Computed values

Formula	Space group	System	Method	Bandgap of the input band structure (HSE06 with spin-orbit coupling, negative if the bands overlap) [eV]
Mo₃Se₂S₄	C2/c	temperature: 600, bands: hse06, doping: 21	r²SCAN's bands fitted to HSE06's (with spin-orbit coupling)	1.57